DFT results

triclinic Fe2GeO5 (P1, #1) by r2SCAN+U -> density 5.40 g/cm³, energy above competing phases 38 meV/atom
CaMn2N2 (I4/mmm) by r2SCAN meta-GGA -> density 4.72 g/cm³, energy above competing phases 199 meV/atom, cohesive energy 4.22 eV/atom
monoclinic Cr2Mn2MgO8 (C2/m, #12) by r2SCAN meta-GGA -> density 4.86 g/cm³, cohesive energy 5.13 eV/atom
hexagonal Ba3LiN (P63/mmc, #194) by r2SCAN meta-GGA -> density 3.51 g/cm³, energy above competing phases -13 meV/atom, cohesive energy 2.87 eV/atom, states at Fermi level 0.71 per eV per atom
triclinic GeH2As2O8·H2O (P1, #1) by r2SCAN+rVV10 -> density 3.50 g/cm³, cohesive energy 4.15 eV/atom
orthorhombic InKBr2 (Pnma, #62) by r2SCAN+rVV10 -> density 3.97 g/cm³, energy above competing phases 37 meV/atom, cohesive energy 2.96 eV/atom
rhombohedral CrLiSe2 (R-3m, #166) by r2SCAN meta-GGA -> density 4.85 g/cm³, cohesive energy 3.63 eV/atom
Gd2Mg3Tl3 (Cmmm) by DFT-LDA -> density 8.81 g/cm³, states at Fermi level 0.64 per eV per atom
La2FeScO6 (R-3) by r2SCAN+U -> density 6.18 g/cm³, energy above competing phases 31 meV/atom
trigonal SnMg4Te2 (P3m1, #156) by r2SCAN meta-GGA -> density 3.62 g/cm³, energy above competing phases 55 meV/atom, cohesive energy 2.76 eV/atom
Chevrel-phase Mo6LiSe8 by DFT (PBEsol) -> density 6.85 g/cm³, states at Fermi level 0.57 per eV per atom
Mn6Ni16Si7 (Fm-3m) by r2SCAN meta-GGA -> density 7.22 g/cm³, energy above competing phases -41 meV/atom, cohesive energy 4.88 eV/atom, states at Fermi level 0.56 per eV per atom
orthorhombic RuNiCa (Imma, #74) by r2SCAN meta-GGA -> density 6.69 g/cm³, cohesive energy 4.38 eV/atom, states at Fermi level 0.79 per eV per atom
orthorhombic TaThN2 (Pnma, #62) by r2SCAN meta-GGA -> density 13.27 g/cm³, energy above competing phases 12 meV/atom, cohesive energy 7.42 eV/atom, states at Fermi level 0.11 per eV per atom
orthorhombic NiNa2P2 (Cmcm, #63) by r2SCAN meta-GGA -> density 2.88 g/cm³, energy above competing phases 16 meV/atom, cohesive energy 3.24 eV/atom
monoclinic V7K4SbO20 (Pc, #7) by r2SCAN+U -> density 3.28 g/cm³, energy above competing phases 24 meV/atom
trigonal AgTlTeCl6 (P312, #149) by r2SCAN+rVV10 -> density 3.97 g/cm³, energy above competing phases 49 meV/atom, cohesive energy 2.61 eV/atom
ThOs2Be2 (I4/mmm) by DFT (PBEsol) -> density 13.49 g/cm³, states at Fermi level 0.54 per eV per atom
tetragonal Nb2Si (I4/mcm, #140) by r2SCAN meta-GGA -> density 7.27 g/cm³, energy above competing phases 25 meV/atom, cohesive energy 6.47 eV/atom, states at Fermi level 0.60 per eV per atom
tetragonal InEu2KS4 (I-42m, #121) by r2SCAN+rVV10 -> density 5.09 g/cm³, energy above competing phases 152 meV/atom, cohesive energy 4.26 eV/atom
orthorhombic MnLiNaO2 (I212121, #24) by DFT (PBEsol) -> density 3.42 g/cm³
tetragonal CoNa2F6 (P42/mnm, #136) by PBE+U -> density 2.95 g/cm³
orthorhombic AlMg2LiO4 (Fmmm, #69) by r2SCAN meta-GGA -> density 3.53 g/cm³, energy above competing phases 29 meV/atom, cohesive energy 5.44 eV/atom
trigonal Ta5AuAsN3 (P3m1, #156) by r2SCAN meta-GGA -> density 15.23 g/cm³, energy above competing phases 314 meV/atom, cohesive energy 6.71 eV/atom, states at Fermi level 0.40 per eV per atom